Calculated properties

An O atom (bonded to 2 In and 1 Ga at 1.83 to 2.17 Å) in a-InGaZnO (In:Ga:Zn = 2:3:1) (quenched sample no. 7, free of defects) was studied in LAK on r2SCAN geometries (remark: such values missed their lab check; a learned potential made the glass), where its C_Q(¹⁷O) equals 5.01 MHz. Within ωB97M-V/SMD//B3LYP-D4, the Ge-Ge bond scission of the Ge model cluster Ge(OH)₃-GeH₃ by HF in the presence of H₃O⁺ in water (reactants plus 3 explicit H2O, preformed etchant complex conc. 1 M, associative mechanism) (remark: this method missed its lab check) is found to have an electronic energy of the post-reaction complex with respect to the separated reactants of -46.4 kJ mol⁻¹. Within B3LYP-D4/C-PCM with 12 explicit outer waters, aqueous [TaO(H2SiO4)(OH)3(H2O)]²⁻ (octahedral, singlet, ligand bound by 1 O, protonated at O ×2; ligand, in any protonation state: silicate) is found to have a mean tantalum–ligand oxygen bond length of 2.016 Å, a mean distance from tantalum to its oxo oxygen atoms of 1.790 Å, a mean tantalum–oxygen distance for coordinated OH⁻ of 2.026 Å, an average tantalum–water bond length of 2.434 Å, a no. of H-bonds donated to outer H₂O of 3 and a number of H-bonds accepted by the solute from the outer waters of 9. Cleavage on the (11-20) plane of SiO2 (P3121) (α-quartz structure, a corrugated cut whose sides interlock by 1.41 Å, with O outermost on both sides) was studied in PBEsol on rescaled r2SCAN geometries (remark: not checked against measurements; may be of another magnetic state; may depend on the slab's thickness; the slab may have begun to change phase, so it may depend on the thickness; the clean faces are a reconstruction, which may need heat to form), where its work of cleavage into two relaxed (1×1) surfaces equals 2.61 J m⁻². *SiF₂ → *SiF + *F over Pt(111) was studied in rev-vdW-DF2 (remark: this method missed its lab check; the top lies below the separated reactants or products), where its ETS − EIS, with the adsorbed reactant as initial state equals 1.63 eV and its saddle-point energy with respect to the gaseous reactant equals -1.68 eV. the reaction Ir(EtCp)(cod)* → Ir(cyclo[CCH2CH2CHCHCH2CH2CH])(EtCp)* + H* on Ir(211) precovered with 7.7 NH per nm² (1.82 nm² cell, cod: 1,5-cyclooctadiene) was studied in harmonic transition-state theory on rev-vdW-DF2 (remark: this method missed its lab check on clean surfaces' barriers; any barrier to entering the layer is left out; may be too fast, as any rise to the separated fragments isn't counted), where its log10 of the unblocked reaction probability per gas-surface encounter at 300 °C (no blocking by the layer) equals -3.7. A Cl atom (bonded to 3 Rh of the surface) of the adsorbed product of the step WCl5 → WCl4* + Cl* on clean Rh(111) (surface coverage 1.01 nm⁻²) was studied in PBEsol ΔSCF on r2SCAN+rVV10 geometries (remark: its lab check passed, but had no case like this; the product may have lower forms), where its BE(Cl 2p3/2) relative to the Fermi edge with single-line experimental calibration equals 198.68 eV. the gas-phase dissociation CoCp(vtms) → CoCp + SiMe3(vinyl) (vtms: vinyltrimethylsilane) was studied in B2GP-PLYP-D3(BJ)//ωB97X-D3(BJ) (remark: not checked against measurements; spin-contaminated), where its bond cleavage energy at 0 K equals 1.50 eV. Within r2SCAN ΔSCF on r2SCAN+rVV10 geometries, a Zr atom (bonded to 3 N and 5 C, and to F of the surface) of intact adsorbed ZrCp(NMe2)3 on fluorinated monoclinic HfO2(-111), with 18.3 F per nm² (coverage 0.76 per nm²) (remark: not checked against measurements; the surface is metastable, as it has a lower form; partly dissociated, with a bond stretched by over 18%; a bond of the surface opens; less sure for a transition metal in a compound) is found to have a Zr 3d5/2 CLS relative to gas-phase ZrCp(NMe2)3 reference (Zr bonded to 3 N and 5 C) of 2.01 eV, an initial-state part of the Zr 3d5/2 shift (relative to Zr bonded to 3 N and 5 C in gaseous ZrCp(NMe2)3) of 2.79 eV and a final-state (screening) part of the Zr 3d5/2 shift (relative to Zr bonded to 3 N and 5 C in gaseous ZrCp(NMe2)3) of -0.78 eV. An O atom (bonded to 1 In and 2 Ga; 3.29 Å from the defect) at interstitial H (charge -1; as H on metal; nearest metals Ga at 1.7 Å, In at 2.1 Å, Ga at 2.5 Å, Ga at 3.1 Å and Ga at 3.4 Å) in amorphous indium gallium oxide with an atomic In:Ga ratio of 1:2 was studied in HSE06 on r2SCAN geometries (remark: such values missed their lab check; a learned potential made the glass; usually not the lowest form at this charge), where its C_Q(¹⁷O) equals 3.10 MHz. Within ωB97M-V/SMD//B3LYP-D4, Si-H bond oxidation by H₂O₂ with HF in aqueous solution, Si(GeH₃)₃-H cluster model of SiGe (+3 explicit H2O, [preassociated etchant] = 1 M, one-step oxidation) (remark: this method missed its lab check; the change with temperature is unreliable) is found to have a ΔG‡(80 °C, largest rise from reactants or any earlier minimum) of 154.9 kJ mol⁻¹ and a common logarithm of the transition-state theory (TST) rate per bond per second with 1 molar pre-associated etchant at 80 °C of -10.0. A Ga atom (bonded to 5 O; 3.45 Å from the defect) at an O vacancy with one H 3.7 Å away (charge +1; as H on metal; the missing O was bonded to 3 In and 2 Zn; the metals nearest to the vacant site are Zn at 2.2 Å, In at 2.2 Å, In at 2.3 Å, In at 2.5 Å and Zn at 2.5 Å) in a-InGaZnO (In:Ga:Zn = 2:1:3) was studied in r²SCAN (remark: such values missed their lab check; a learned potential made the glass), where its ⁷¹Ga C_Q equals -20.2 MHz and its electric field gradient asymmetry parameter equals 0.68. Within r2SCAN with HSE06 band edges, the point defect Agᵢ in α-tellurium dioxide (dopant-favourable growth limit, μ_Ag − μ_Ag(elemental) = 0 eV) (remark: a lower state may be missing; not checked against measurements) is found to have a formation energy at the VBM for charge state +2 of -0.87 eV, a formation energy at the VBM for charge state +1 of -0.07 eV, a formation energy at the VBM for charge state 0 of 3.13 eV, a formation energy at the VBM for charge state -1 of 5.34 eV and a defect formation energy E^f for a mid-gap Fermi level of 2.01 eV. Within r²SCAN, indium nitride (InN) (P6₃mc, No. 186) (wurtzite phase, under uniaxial tensile stress in the [101̄0] direction) (remark: not checked against measurements) is found to have an engineering strain corresponding to the ideal tensile strength of 16.9 %. The N_{Ge}-Ga_{Ge} associate in germanium (Ge) (at the measured lattice, charge -1, spin 1/2, about C3v symmetry, nucleus: Ge with 4 Ge at 2.45 to 2.48 Å, 4.21 Å from the atom with the most spin, mean of 6 alike) was studied in PBEsol on HSE06 geometries (remark: the cell is far too small for this state; sensitive to the k-mesh), where its net spin within the atom's Voronoi cell equals 0.014 electrons. The Hᵢ-C_{B} associate in boron nitride (BN) (F4̄3m, No. 216) (charge 0, C3v symmetry, local vibrational mode: the highest of 2, mainly a stretch of C-H) was studied in RPBE at r2SCAN's lattice (remark: rough, as the stretch pulls hard on its neighbours), where its harm. freq. equals 2709 cm^-1. gaseous MoH(GeH3)Cp2 was studied in ωB97X-D3(BJ), where its total dipole moment equals 3.70 D. The reaction Hf(THF)* + THF(g) → Hf(THF)2* at a top Hf atom (originally bonded to 6 F; already out on the surface, 6.3 Å from its lattice site) on fluorinated monoclinic HfO2(-111), with 18.3 F per nm² (in a rebuilt form of the surface, 1.31 nm² cell) was studied in HSE06-D3(BJ)//r2SCAN+rVV10 (remark: not checked against measurements; a state may be metastable; the surface has many rebuilt forms, and lower ones may exist; the surface is metastable, as it has a lower form), where its reaction energy of ligand uptake equals -1.56 eV. Within r2SCAN+rVV10, one Ar atom in CaMgSi₂O₆ (amorphous) (most favorable site in one cell, center to nearest glass atom 2.84 Å before insertion, shortest contact after insertion 2.93 Å for Ar–O) (remark: not checked against measurements; a learned potential made the glass) is found to have an energy of solution from the gas phase (negative if energetically favourable) of -0.19 eV and a zero-point energy (ZPE) contribution to the energy of solution of 0.02 eV. Within HSE06 ΔSCF on r2SCAN geometries, Si on Al's site next to a vacancy of As in zinc-blende AlAs (F-43m) (charge 0, atom: Al with 3 As at 2.47 to 2.52 Å, 2.1 Å from the defect) (remark: such values missed their lab check, which had only other elements; one k-point can split like atoms by about 0.3 eV) is found to have an Al 2p XPS chemical shift relative to the defect-free host of 0.13 eV. The band of the antisymmetric N-H stretch of hydrogen-bonded NH2 bonded to Si (2 modes per cell) at the reacting site before the step N-H* + SiMe3(NMe2) → N-SiMe3* + HNMe2 on β-Si₃N₄(101̄0) covered with NH₂ (4.5 nm⁻²) and NH (4.5 nm⁻²) (lateral cell size 1.3 nm²) was studied in GGA-PBEsol (remark: not checked against measurements), where its out-of-plane IR intensity per cell equals 1.0 km/mol. Within RPBE//rev-vdW-DF2, the step CH₃CH₂I* → C₂H₅* + I* on DMBD-precovered Ru(0001) (1.3 DMBD/nm²) (1.59 nm² cell, dmbd: 2,3-dimethylbutadiene) (remark: further bonds break past the saddle) is found to have an ETS − EIS, with the adsorbed reactant as initial state of 0.23 eV and an Ea,rev (from separately adsorbed products) of 1.38 eV. Within r2SCAN+rVV10, a near-interface O vacancy in HfO₂/SiO₂/strained Si₀.₅Ge₀.₅(001) (in-plane lattice constant of Si) (1.1 Å into the amorphous SiO2 from interface 1, the upper (001) face of Si0.5Ge0.5 against SiO2, total charge 0, reaction: Si-Si + H2O → Si-OH + H-Si) (remark: one path at one site in one model; may include a change elsewhere in the stack; not checked against measurements) is found to have an activation energy of the forward reaction of 0.49 eV, an energy of the transition state relative to the final state of 2.62 eV and a reaction energy (negative = exothermic) of -2.13 eV. Within HSE, the point defect As_{In} in indium phosphide (InP) (spin state with total moment 1 μB for defect charge +1 and 0 μB for defect charge 0) (remark: such energies were too low in their lab check) is found to have a vertical luminescence energy for conduction-band electron capture, initial defect charge +1 of 0.25 eV, a vertical optical ionization energy, electron to the conduction band, initial charge state 0 of 0.63 eV, a vertical transition energy for radiative hole capture, initial charge state 0 of 0.72 eV and a vertical absorption energy for exciting a valence band electron to the defect at charge +1 of 1.10 eV.